Simulation summary

gas-phase abstraction Sb(N(CH3)2)3 + OH → Sb(CH3NCH2)(N(CH3)2)2 + H2O by ωB97X-D3(BJ) → Hirshfeld charge on the Sb in the first product 0.47 e, O-H distance (new bond in the second product) 0.96 Å, O-H Mayer bond order (new bond in the second product) 1.00, Hirshfeld charge on the O in the second product -0.33 e